Relaxed structures from a DFT study of Ge on C's site next to interstitial C in C (Fd-3m)

They can include metastable forms and reference structures, such as a clean host or a free molecule. Learned potentials proposed many of the starting structures, and made any amorphous part.

A periodic cell (C256Ge), relaxed in r2SCAN:
257
Lattice="-7.1201 7.1201 7.1201 7.1201 -7.1201 7.1201 7.1201 7.1201 -7.1201" pbc="T T T"
C 7.968 6.251 -4.418
C 5.343 5.346 -3.567
C 8.897 5.339 -3.557
C 5.329 8.906 -3.553
C 7.089 7.125 -3.534
C 6.236 2.677 -2.674
C 8.009 4.449 -2.671
C 4.458 4.465 -2.68
C 6.219 6.234 -2.66
C 4.45 8 -2.67
C 7.126 1.783 -1.783
C 10.68 1.775 -1.769
C 3.605 1.878 -1.816
C 5.359 3.586 -1.786
C 8.9 3.558 -1.778
C 3.565 5.348 -1.785
C 7.122 5.345 -1.779
C 5.337 7.115 -1.774
C 3.565 8.872 -1.786
C 6.24 0.898 -0.899
C 9.793 0.886 -0.887
C 2.755 1.05 -0.945
C 0.889 2.716 -0.889
C 4.481 2.72 -0.901
C 8.013 2.672 -0.891
C 2.675 4.468 -0.893
C 6.241 4.462 -0.892
C 9.781 4.455 -0.888
C 0.889 6.228 -0.889
C 4.452 6.231 -0.887
C 8.008 6.23 -0.888
C 2.672 7.99 -0.891
C 6.234 8.001 -0.885
C 4.469 9.752 -0.888
C 2.701 11.41 -0.927
C 3.676 0.151 -0.147
C 1.693 12.057 -0.086
C 10.683 0 -0.001
C 5.368 1.815 -0.007
C 8.9 1.778 -0.002
C 1.794 1.867 0.016
C 3.572 3.59 -0.001
C 7.128 3.568 -0.001
C 10.665 3.573 0.002
C 1.781 5.348 0.003
C 5.346 5.346 0.002
C 8.895 5.342 0.002
C 3.563 7.111 0.004
C 1.778 8.866 0
C 5.354 8.878 0.003
C 3.591 10.609 -0.001
C -0.035 0.223 0.07
C 4.478 0.932 0.866
C 8.009 0.881 0.878
C 11.566 0.901 0.886
C 2.677 2.716 0.898
C 6.244 2.681 0.881
C 9.786 2.672 0.888
C 0.886 4.468 0.896
C 4.455 4.461 0.89
C 8.011 4.451 0.89
C 2.672 6.229 0.894
C 6.234 6.228 0.894
C 0.887 7.99 0.894
C 4.458 7.995 0.897
C 2.677 9.745 0.899
C 0.851 11.41 0.923
C -0.863 13.37 0.864
C 0.833 1.05 0.976
C 5.337 -0.005 1.767
C 8.901 -0.008 1.768
C 12.465 0.01 1.773
C 3.553 1.798 1.775
C 7.12 1.762 1.76
C 10.675 1.78 1.778
C -0.038 1.878 1.826
C 1.777 3.59 1.794
C 5.339 3.56 1.773
C 8.894 3.554 1.777
C -0.006 5.348 1.786
C 3.563 5.344 1.784
C 7.119 5.336 1.782
C 1.782 7.111 1.785
C 5.347 7.113 1.788
C -0.008 8.872 1.787
C 3.567 8.875 1.789
C 1.778 10.609 1.812
C 0.007 12.452 1.765
C 1.631 0.151 1.897
C 8.005 2.632 2.64
C 4.466 -0.91 2.688
C 8.009 -0.893 2.66
C 11.576 -0.887 2.659
C -0.904 0.913 2.682
C 2.644 0.932 2.7
C 6.223 0.877 2.657
C 9.789 0.875 2.656
C 0.877 2.72 2.702
C 4.445 2.67 2.666
C 11.561 2.676 2.671
C 6.227 4.434 2.66
C 9.78 4.449 2.678
C -0.902 4.465 2.679
C 2.668 4.461 2.677
C 0.891 6.231 2.673
C 4.453 6.224 2.674
C 8.008 6.227 2.678
C -0.892 8 2.672
C 2.675 7.995 2.68
C 0.89 9.752 2.691
C 4.455 9.773 2.677
C 2.678 11.523 2.702
C -0.89 11.568 2.66
C 10.685 -3.534 3.541
C 8.899 1.745 3.536
C 5.326 1.758 3.548
C 7.11 3.493 3.51
C 7.122 -3.545 3.553
C 5.353 -1.78 3.574
C 8.902 -1.774 3.55
C 3.545 -0.005 3.559
C 7.116 -0.012 3.551
C 10.684 -0.005 3.551
C 1.771 1.815 3.59
C -0.007 3.586 3.581
C 3.551 3.56 3.561
C 10.671 3.551 3.559
C -1.789 5.346 3.565
C 1.78 5.346 3.568
C 5.336 5.329 3.557
C 8.875 5.331 3.571
C 0.004 7.115 3.559
C 3.567 7.113 3.569
C -1.775 8.906 3.55
C 1.781 8.878 3.575
C 0.004 10.676 3.557
C 3.558 10.651 3.585
C 6.225 -4.424 4.447
C 9.803 -4.399 4.424
C 8.011 -2.656 4.444
C 9.793 -0.891 4.443
C 4.435 0.877 4.445
C 8.006 0.867 4.438
C 6.212 2.628 4.433
C 9.79 2.616 4.421
C 7.986 4.337 4.377
C 4.438 4.434 4.449
C -0.881 6.234 4.44
C -2.66 8.033 4.438
C 4.446 -2.67 4.457
C 2.661 -0.892 4.451
C 6.232 -0.896 4.454
C 0.88 0.898 4.462
C -0.896 2.677 4.457
C 2.659 2.681 4.465
C -2.682 4.448 4.452
C 0.886 4.462 4.463
C 2.673 6.228 4.456
C 6.237 6.199 4.459
C -4.477 6.25 4.479
C 0.893 8.001 4.456
C 4.46 8.004 4.459
C 2.672 9.772 4.465
C 7.018 5.109 5.24
C 7.11 -5.284 5.332
C 5.332 -3.545 5.344
C 8.904 -3.53 5.332
C 3.551 -1.78 5.341
C 7.12 -1.774 5.342
C 1.77 -0.002 5.343
C 5.329 -0.012 5.338
C 8.9 -0.011 5.335
C 7.107 1.742 5.328
C -0.005 1.783 5.348
C 3.538 1.762 5.342
C 5.288 3.493 5.332
C 8.907 3.458 5.288
C -1.785 3.556 5.346
C -3.577 5.332 5.349
C 0 5.345 5.344
C 3.561 5.336 5.341
C -1.756 7.125 5.31
C 1.782 7.116 5.345
C -5.272 7.343 5.307
C 1.777 3.568 5.35
C 5.354 7.118 5.358
C 6.192 -6.144 6.24
C 4.431 -4.427 6.236
C 6.223 -2.656 6.233
C 4.439 -0.893 6.231
C 2.656 0.881 6.231
C 6.216 0.867 6.227
C 4.418 2.632 6.226
C 7.997 2.608 6.219
C 0.887 2.672 6.235
C 6.155 4.337 6.208
C -0.893 4.449 6.231
C 2.669 4.451 6.233
C 7.935 5.56 6.157
C 0.89 6.23 6.23
C 4.456 6.227 6.229
C -2.639 6.251 6.19
C -6.151 6.849 6.311
C 5.307 -5.291 7.124
C 7.111 -3.53 7.126
C 5.329 -1.774 7.124
C 0.003 -0.004 7.124
C 3.546 -0.008 7.123
C 7.113 -0.011 7.122
C 5.314 1.745 7.121
C 1.776 1.778 7.122
C 7.067 3.458 7.128
C 0 3.558 7.121
C 3.556 3.554 7.116
C -1.778 5.339 7.119
C 1.781 5.342 7.117
C 5.349 5.331 7.097
C 0.002 7.119 7.112
Ge -4.535 6.228 7.927
C 6.202 -4.399 8.025
C 4.433 -2.656 8.017
C 2.661 -0.891 8.015
C 6.221 -0.891 8.015
C 0.892 0.886 8.014
C 4.434 0.875 8.011
C 6.199 2.616 8.012
C -0.877 2.652 8.014
C 2.667 2.672 8.007
C -2.64 4.403 8.02
C 4.456 4.449 8.002
C 0.89 4.455 8.003
C -0.891 6.228 8.003
C 2.673 6.229 8.002
C 5.32 -3.534 8.907
C 3.546 -1.775 8.907
C 1.777 0 8.905
C 5.329 -0.005 8.905
C 0.009 1.775 8.902
C 3.556 1.78 8.897
C -1.756 3.531 8.9
C 1.78 3.573 8.887
C 5.337 3.551 8.892
C 0 5.34 8.893
C 3.565 5.345 8.888
C -3.468 5.221 8.994
C 4.437 -0.887 9.798
C -0.883 0.884 9.802
C 2.665 0.901 9.788
C 0.894 2.693 9.773
C 4.449 2.676 9.783
C -0.885 4.45 9.788
C 2.675 4.464 9.775
C 1.782 1.829 10.649
C 0.016 -0.002 10.696
C 3.551 0.01 10.686
C -1.774 1.776 10.688
C 0.899 0.976 11.534

A periodic cell (C256Ge, charge -1, net moment 1 μB), relaxed in r2SCAN:
257
Lattice="-7.1201 7.1201 7.1201 7.1201 -7.1201 7.1201 7.1201 7.1201 -7.1201" pbc="T T T"
C 5.348 7.131 -5.349
C 7.971 6.254 -4.418
C 5.345 5.345 -3.569
C 8.896 5.341 -3.561
C 5.329 8.906 -3.553
C 7.088 7.125 -3.534
C 6.238 2.677 -2.675
C 4.459 4.466 -2.681
C 8.011 4.45 -2.673
C 6.219 6.234 -2.66
C 4.451 7.999 -2.671
C 7.128 1.783 -1.783
C 10.682 1.776 -1.771
C 3.61 1.885 -1.819
C 5.362 3.589 -1.786
C 8.901 3.558 -1.78
C 3.566 5.348 -1.785
C 7.124 5.345 -1.78
C 5.338 7.114 -1.774
C 3.566 8.868 -1.787
C 2.765 1.054 -0.956
C 6.241 0.899 -0.899
C 9.794 0.887 -0.887
C 0.891 2.714 -0.888
C 4.485 2.724 -0.903
C 8.014 2.673 -0.892
C 2.676 4.468 -0.893
C 6.244 4.464 -0.892
C 9.781 4.455 -0.889
C 0.889 6.226 -0.89
C 4.453 6.23 -0.887
C 2.672 7.988 -0.892
C 6.236 8 -0.884
C 4.473 9.747 -0.887
C 2.7 11.376 -0.928
C 3.691 0.159 -0.149
C 1.696 11.964 -0.083
C 5.371 1.819 -0.006
C 8.901 1.779 -0.003
C 1.796 1.867 0.017
C 3.574 3.591 -0.001
C 7.131 3.57 -0.001
C 1.781 5.348 0.002
C 5.348 5.346 0.002
C 8.896 5.342 0.002
C 3.565 7.109 0.004
C 1.778 8.862 -0.001
C 5.356 8.875 0.003
C 3.596 10.598 -0.002
C -0.026 0.222 0.059
C 4.48 0.933 0.864
C 8.01 0.881 0.877
C 11.569 0.901 0.885
C 2.677 2.716 0.898
C 6.246 2.683 0.881
C 9.786 2.672 0.888
C 0.886 4.468 0.896
C 4.457 4.462 0.891
C 8.013 4.452 0.891
C 2.674 6.228 0.895
C 6.237 6.228 0.896
C 0.887 7.988 0.893
C 4.46 7.993 0.898
C 2.68 9.738 0.901
C 0.852 11.376 0.921
C -0.856 13.374 0.86
C 0.823 1.054 0.986
C 5.333 -0.004 1.764
C 8.902 -0.009 1.766
C 3.554 1.798 1.775
C 7.121 1.763 1.76
C 10.677 1.78 1.776
C -0.039 1.885 1.831
C 1.778 3.591 1.795
C 5.341 3.561 1.774
C 8.895 3.554 1.778
C -0.006 5.348 1.787
C 3.565 5.344 1.786
C 7.121 5.336 1.784
C 1.783 7.109 1.785
C 5.35 7.112 1.79
C -0.008 8.868 1.787
C 3.569 8.872 1.79
C 1.777 10.598 1.816
C 0.011 12.451 1.761
C 1.63 0.159 1.912
C 8.005 2.632 2.641
C 4.452 -0.909 2.673
C 8.009 -0.894 2.658
C 11.579 -0.886 2.657
C -0.904 0.915 2.683
C 2.643 0.933 2.701
C 6.222 0.876 2.655
C 9.79 0.872 2.653
C 0.877 2.724 2.706
C 4.445 2.67 2.666
C 11.561 2.676 2.67
C 6.23 4.435 2.663
C 9.78 4.449 2.679
C -0.902 4.466 2.68
C 2.67 4.462 2.678
C 0.892 6.23 2.674
C 4.457 6.223 2.678
C 8.009 6.228 2.681
C -0.892 7.999 2.671
C 2.677 7.993 2.681
C 0.893 9.747 2.694
C 4.454 9.775 2.675
C 2.676 11.534 2.688
C -0.887 11.568 2.657
C 10.685 -3.533 3.54
C 8.902 -1.775 3.549
C 7.115 -0.013 3.549
C 10.685 -0.007 3.549
C 8.9 1.741 3.532
C 5.327 1.759 3.548
C 7.113 3.495 3.514
C -1.773 8.906 3.55
C 7.12 -3.545 3.552
C 5.346 -1.778 3.566
C 3.543 -0.004 3.554
C 1.773 1.819 3.591
C 10.671 3.55 3.558
C -0.007 3.589 3.583
C 3.554 3.561 3.562
C -1.79 5.345 3.566
C 1.782 5.346 3.569
C 5.342 5.33 3.563
C 8.877 5.332 3.575
C -3.57 7.131 3.569
C 0.005 7.114 3.559
C 3.569 7.112 3.571
C 1.782 8.875 3.577
C 0.006 10.675 3.556
C 3.555 10.657 3.578
C 6.227 -4.426 4.448
C 9.805 -4.397 4.422
C 8.011 -2.656 4.443
C 2.661 -0.891 4.447
C 6.229 -0.897 4.45
C 9.793 -0.892 4.441
C 4.434 0.876 4.443
C 8.005 0.864 4.435
C 6.213 2.627 4.434
C 9.79 2.608 4.415
C 7.989 4.34 4.384
C -0.881 6.234 4.44
C -2.658 8.035 4.437
C 4.444 -2.669 4.452
C 0.88 0.899 4.462
C -0.896 2.677 4.458
C 2.66 2.683 4.467
C -2.684 4.448 4.454
C 4.442 4.435 4.451
C 0.887 4.464 4.465
C 2.675 6.228 4.457
C 6.248 6.201 4.468
C -4.481 6.254 4.485
C 0.895 8 4.457
C 4.463 8.004 4.46
C 2.673 9.774 4.462
C 7.113 -5.288 5.334
C 5.331 -3.545 5.341
C 8.905 -3.53 5.332
C 3.551 -1.78 5.339
C 7.119 -1.775 5.34
C 1.771 -0.001 5.342
C 5.328 -0.013 5.336
C 8.9 -0.013 5.334
C 7.106 1.737 5.327
C -0.004 1.783 5.348
C 3.539 1.763 5.341
C 8.909 3.445 5.28
C 5.293 3.495 5.334
C -1.785 3.555 5.347
C 7.037 5.123 5.258
C 0 5.345 5.345
C 3.563 5.336 5.342
C -1.755 7.125 5.309
C 1.783 7.116 5.346
C -5.282 7.342 5.315
C 1.778 3.57 5.352
C -3.58 5.331 5.352
C 5.36 7.119 5.36
C 6.199 -6.15 6.244
C 4.432 -4.426 6.235
C 6.222 -2.656 6.232
C 0.89 -0.89 6.232
C 4.437 -0.894 6.229
C 2.656 0.881 6.231
C 6.214 0.864 6.226
C 4.42 2.632 6.226
C 7.994 2.6 6.215
C 0.887 2.673 6.235
C 6.163 4.34 6.21
C -0.894 4.45 6.232
C 2.67 4.452 6.234
C 7.965 5.554 6.185
C 0.891 6.23 6.231
C 4.46 6.228 6.23
C -2.639 6.254 6.192
C -6.04 6.835 6.421
C 5.31 -5.291 7.121
C 3.546 -3.546 7.121
C 7.111 -3.53 7.125
C 5.328 -1.775 7.123
C 0.005 -0.004 7.124
C 3.545 -0.009 7.123
C 7.113 -0.013 7.121
C 5.311 1.741 7.121
C 1.776 1.779 7.122
C 7.059 3.445 7.13
C 0 3.558 7.121
C 3.557 3.554 7.116
C -1.782 5.341 7.117
C 1.781 5.342 7.117
C 5.354 5.332 7.098
C 0.001 7.119 7.112
C 3.565 7.12 7.118
Ge -4.631 6.261 7.83
C 6.201 -4.397 8.026
C 4.432 -2.656 8.017
C 2.66 -0.891 8.015
C 6.22 -0.892 8.014
C 0.892 0.887 8.015
C 4.432 0.872 8.011
C 6.194 2.608 8.011
C -0.879 2.654 8.014
C 2.667 2.672 8.007
C -2.653 4.414 8.017
C 4.458 4.449 8.001
C 0.89 4.455 8.002
C -0.894 6.229 8.002
C 2.674 6.229 8.001
C 5.319 -3.533 8.906
C 3.546 -1.775 8.908
C 1.777 0 8.906
C 5.328 -0.007 8.906
C 0.009 1.776 8.903
C 3.555 1.78 8.898
C -1.763 3.536 8.896
C 5.337 3.55 8.891
C 1.78 3.574 8.887
C -0.002 5.34 8.892
C 3.567 5.345 8.886
C -3.495 5.247 8.966
C 4.436 -0.886 9.8
C -0.881 0.884 9.804
C 2.664 0.901 9.79
C 0.894 2.694 9.773
C 4.45 2.676 9.782
C -0.889 4.451 9.785
C 2.676 4.465 9.773
C 0.019 -0.001 10.701
C -1.773 1.778 10.688
C 1.781 1.829 10.651
C 0.903 0.97 11.54
